Calculated properties

With HSE06 on r²SCAN geometries, we obtain for a Ga atom (bonded to 6 O at 1.90 to 2.17 Å) in amorphous oxide of In and Ga in the atomic ratio 3:1 (defect-free, quenched sample 7) (remark: such values missed their lab check; a learned potential made the glass) a NQCC C_Q for Ga-71 of -12.0 MHz. Calculations on a Ga atom (bonded to 4 O; 3.92 Å from the defect) at an O vacancy holding two H (charge 0; as two H on metals; the missing O was bonded to 2 Ga and 1 Zn; nearest metals Ga at 1.8 Å, Ga at 1.9 Å, Zn at 2.5 Å, Ga at 2.6 Å and Zn at 3.2 Å) in a-In–Ga–Zn–O with cation ratio In:Ga:Zn = 1:3:6 with HSE06 on r²SCAN geometries (remark: such values missed their lab check; a learned potential made the glass; the sign means little, as η is near 1) yield a NQCC C_Q for Ga-71 of 16.8 MHz. Calculations on a Ga atom (bonded to 4 O at 1.81 to 1.87 Å) in amorphous oxide of Ga and Zn in the atomic ratio 5:1 (defect-free, quenched sample 4) with HSE06 on r²SCAN geometries (remark: such values missed their lab check; a learned potential made the glass) yield a NQCC C_Q for Ga-71 of 13.7 MHz. Calculations on a Ga atom (bonded to 5 O; to 4 O without the defect; 2.51 Å from the defect) at interstitial H (charge +1; as a hydroxyl; nearest metals Ga at 2.5 Å, Ga at 2.5 Å, Zn at 2.9 Å, In at 3.0 Å and In at 3.9 Å) in amorphous In-Ga-Zn oxide (In:Ga:Zn = 1:2:1) with r2SCAN (remark: such values missed their lab check; a learned potential made the glass; the sign means little, as η is near 1) yield a NQCC C_Q for Ga-71 of 20.4 MHz and an electric field gradient asymmetry parameter of 0.99. Calculations on a Ga atom (bonded to 5 O; 2.56 Å from the defect) at an O vacancy holding one H (charge -1; as H on metal; the missing O was bonded to 1 In and 2 Ga; nearest metals Ga at 1.5 Å, In at 1.6 Å, Ga at 2.3 Å, Ga at 3.3 Å and In at 3.4 Å) in amorphous oxide of In and Ga in the atomic ratio 1:2 with r2SCAN (remark: such values missed their lab check; a learned potential made the glass; metals trap two of the electrons, and in HSE06 such forms are almost never as stable as charge +1) yield a NQCC C_Q for Ga-71 of -13.2 MHz and an electric field gradient asymmetry parameter of 0.51. With r2SCAN, we obtain for a Ga atom (bonded to 5 O; to 6 O without the defect; 3.64 Å from the defect) at interstitial H (charge -1; as a hydroxyl; nearest metals Ga at 2.5 Å, Ga at 2.6 Å, Ga at 2.9 Å, Ga at 3.2 Å and Ga at 3.2 Å) in amorphous Ga$_{2}$O$_{3}$ (a-Ga$_{2}$O$_{3}$) (remark: such values missed their lab check; a learned potential made the glass; it may ionize in a larger cell; metals trap two of the electrons) a NQCC C_Q for Ga-71 of 17.6 MHz and an electric field gradient asymmetry parameter of 0.34. With HSE06 on r²SCAN geometries, we obtain for a Ga atom (bonded to 4 O at 1.85 to 1.93 Å) in a-In–Ga–Zn–O with cation ratio In:Ga:Zn = 2:3:1 (defect-free, quenched sample 3) (remark: such values missed their lab check; a learned potential made the glass) a NQCC C_Q for Ga-71 of 24.6 MHz. Calculations on a Ga atom (bonded to 5 O; 3.54 Å from the defect) at interstitial H (charge -1; as H on metal; nearest metals Zn at 1.7 Å, Ga at 1.7 Å, Ga at 2.8 Å, Ga at 3.0 Å and Ga at 3.4 Å) in amorphous Ga-Zn oxide (Ga:Zn = 2:1) with r2SCAN (remark: such values missed their lab check; a learned potential made the glass; usually not the lowest form at this charge) yield a NQCC C_Q for Ga-71 of -20.0 MHz and an electric field gradient asymmetry parameter of 0.74. Calculations on a Ga atom (bonded to 4 O; 3.84 Å from the defect) at an O vacancy holding one H (charge +1; as H on metal; the missing O was bonded to 1 Ga and 3 Zn; nearest metals Zn at 2.0 Å, Zn at 2.0 Å, Ga at 2.1 Å, Zn at 2.1 Å and Ga at 3.2 Å) in amorphous oxide of Ga and Zn in the atomic ratio 1:1 with LAK on r²SCAN geometries (remark: such values missed their lab check; a learned potential made the glass) yield a NQCC C_Q for Ga-71 of -13.6 MHz. With HSE06 on r²SCAN geometries, we obtain for a Ga atom (bonded to 4 O; to 5 O without the defect; 3.00 Å from the defect) at interstitial H (charge -1; as a hydroxyl; nearest metals Ga at 2.4 Å, In at 2.7 Å, Ga at 2.8 Å, Ga at 3.0 Å and Ga at 3.0 Å) in amorphous In-Ga-Zn oxide (In:Ga:Zn = 3:2:1) (remark: such values missed their lab check; a learned potential made the glass; metals trap two of the electrons, and in HSE06 such forms are almost never as stable as charge +1) a NQCC C_Q for Ga-71 of 24.2 MHz. With r2SCAN, we obtain for a Ga atom (bonded to 5 O; 3.65 Å from the defect) at interstitial H (charge -1; as a hydroxyl; nearest metals Ga at 2.4 Å, Ga at 2.5 Å, In at 2.5 Å, Ga at 3.3 Å and Ga at 3.5 Å) in a-In–Ga–Zn–O with cation ratio In:Ga:Zn = 1:4:1 (remark: such values missed their lab check; a learned potential made the glass; the structure isn't a minimum in HSE06; metals trap two of the electrons, and in HSE06 such forms are almost never as stable as charge +1; includes a lasting rearrangement of the glass) a NQCC C_Q for Ga-71 of 14.6 MHz and an electric field gradient asymmetry parameter of 0.33. Calculations on a Ga atom (bonded to 4 O; 3.46 Å from the defect) at interstitial H (charge -1; as H on metal; nearest metals In at 1.8 Å, Ga at 1.9 Å, Ga at 2.7 Å, Ga at 3.2 Å and In at 3.2 Å) in a-In–Ga–Zn–O with cation ratio In:Ga:Zn = 2:1:1 with HSE06 on r²SCAN geometries (remark: such values missed their lab check; a learned potential made the glass; the structure isn't a minimum in HSE06; usually not the lowest form at this charge; includes a lasting rearrangement of the glass; the sign means little, as η is near 1) yield a NQCC C_Q for Ga-71 of -22.5 MHz. With LAK on r²SCAN geometries, we obtain for a Ga atom (neighbours O at 1.80, 1.84, 1.85 and 1.91 Å; nearest metal In at 3.11 Å; 3.76 Å from the defect) at interstitial H (charge +1; as a hydroxyl; nearest metals Ga at 2.4 Å, Ga at 2.6 Å, In at 2.8 Å, In at 3.1 Å and Zn at 3.3 Å) in low-density a-InGaZnO$_{4}$ model with ρ = 5.24 g·cm⁻³ (remark: such values missed their lab check; a learned potential made the glass; includes a lasting rearrangement of the glass) a NQCC C_Q for Ga-71 of -14.6 MHz and an electric field gradient asymmetry parameter of 0.78. With r2SCAN, we obtain for a Ga atom (bonded to 4 O; 2.90 Å from the defect) at interstitial H (charge +1; as a hydroxyl; nearest metals Ga at 2.3 Å, Zn at 2.4 Å, Zn at 2.5 Å, Zn at 2.7 Å and Ga at 2.9 Å) in a-In–Ga–Zn–O with cation ratio In:Ga:Zn = 1:3:2 (remark: such values missed their lab check; a learned potential made the glass; includes a lasting rearrangement of the glass; the sign means little, as η is near 1) a NQCC C_Q for Ga-71 of 18.3 MHz and an electric field gradient asymmetry parameter of 0.90. With r2SCAN, we obtain for a Ga atom (bonded to 4 O; 2.45 Å from the defect) at interstitial H (charge -1; as a hydroxyl; nearest metals Ga at 2.3 Å, Ga at 2.4 Å, In at 2.6 Å, In at 2.8 Å and Ga at 3.0 Å) in amorphous In-Ga oxide (In:Ga = 2:1) (remark: such values missed their lab check; a learned potential made the glass; it may ionize in a larger cell; metals trap two of the electrons, and in HSE06 such forms are almost never as stable as charge +1; includes a lasting rearrangement of the glass) a NQCC C_Q for Ga-71 of -14.5 MHz and an electric field gradient asymmetry parameter of 0.64. Calculations on a Ga atom (bonded to 4 O; 3.90 Å from the defect) at interstitial H (charge -1; as a hydroxyl; nearest metals Ga at 2.6 Å, Ga at 2.6 Å, Ga at 2.7 Å, Ga at 2.8 Å and Ga at 3.0 Å) in amorphous oxide of In and Ga in the atomic ratio 1:5 with HSE06 on r²SCAN geometries (remark: such values missed their lab check; a learned potential made the glass; metals trap two of the electrons, and in HSE06 such forms are almost never as stable as charge +1; includes a lasting rearrangement of the glass; the sign means little, as η is near 1) yield a NQCC C_Q for Ga-71 of 19.9 MHz. With HSE06 on r²SCAN geometries, we obtain for a Ga atom (bonded to 5 O at 1.88 to 1.98 Å) in amorphous oxide of In and Ga in the atomic ratio 1:1 (defect-free, quenched sample 7) (remark: such values missed their lab check; a learned potential made the glass) a NQCC C_Q for Ga-71 of 8.7 MHz. With LAK on r²SCAN geometries, we obtain for a Ga atom (bonded to 4 O; 3.79 Å from the defect) at an O vacancy with one H 4.0 Å away (charge -1; as H on metal; the missing O was bonded to 4 In; the metals nearest to the vacant site are In at 1.7 Å, In at 1.9 Å, In at 2.0 Å, Zn at 3.7 Å and Ga at 3.8 Å) in amorphous In-Ga-Zn oxide (In:Ga:Zn = 4:1:1) (remark: such values missed their lab check; a learned potential made the glass; metals trap two of the electrons, and in HSE06 such forms are almost never as stable as charge +1) a NQCC C_Q for Ga-71 of 11.3 MHz. With LAK on r²SCAN geometries, we obtain for a Ga atom (neighbours O at 1.82, 1.91 and 1.95 Å; H at 1.57 Å; nearest metal Zn at 2.97 Å; 1.57 Å from the defect) at an O vacancy with one H 2.7 Å away (charge -1; as H on metal; the missing O was bonded to 1 In, 1 Ga and 1 Zn; the metals nearest to the vacant site are Zn at 1.8 Å, In at 1.8 Å, In at 2.8 Å, In at 2.9 Å and Ga at 3.1 Å) in amorphous In-Ga-Zn oxide (In:Ga:Zn = 4:2:3) (remark: such values missed their lab check; a learned potential made the glass; metals trap two of the electrons, and in HSE06 such forms are almost never as stable as charge +1) a NQCC C_Q for Ga-71 of -24.6 MHz and an electric field gradient asymmetry parameter of 0.81. Calculations on a Ga atom (bonded to 4 O; 2.69 Å from the defect) at interstitial H (charge -1; as a hydroxyl; nearest metals Zn at 2.5 Å, Ga at 2.5 Å, Zn at 2.6 Å, Ga at 2.7 Å and Zn at 2.8 Å) in a-In–Ga–Zn–O with cation ratio In:Ga:Zn = 1:1:2 with HSE06 on r²SCAN geometries (remark: such values missed their lab check; a learned potential made the glass; metals trap two of the electrons, and in HSE06 such forms are almost never as stable as charge +1; includes a lasting rearrangement of the glass) yield a NQCC C_Q for Ga-71 of 22.9 MHz. Calculations on a Ga atom (bonded to 4 O; 3.78 Å from the defect) at an O vacancy holding one H (charge +1; as H on metal; the missing O was bonded to 1 Ga and 3 Zn; nearest metals Ga at 1.8 Å, Zn at 2.3 Å, Zn at 2.4 Å, Zn at 2.5 Å and Zn at 3.6 Å) in amorphous oxide of Ga and Zn in the atomic ratio 1:2 with LAK on r²SCAN geometries (remark: such values missed their lab check; a learned potential made the glass) yield a NQCC C_Q for Ga-71 of -17.0 MHz.